formula & symmetry & case & method & remark & change in unrelaxed cleavage energy per P atom with respect to the pristine crystal [eV] & critical cleavage stress σ$_{c}$ for rigid separation [GPa] & relative change in peak traction with respect to the pure crystal [%] \\
\hline
TaN & P$\bar{6}$m2, hexagonal & cleavage fracture on a (10$\bar{1}$0) plane decorated with P_N substitutional defects, WC structure type, 2.95 P/nm² = 1 per 4 primitive 2D cells, no net cell charge, interplanar spacing at the cut 1.70 Å, terminations N and Ta on the two faces & r2SCAN & not checked against measurements; r2SCAN probably overstates the clean faces' magnetism; the guest affects this cut only indirectly & -1.00 & 59.6 & -5.3 \\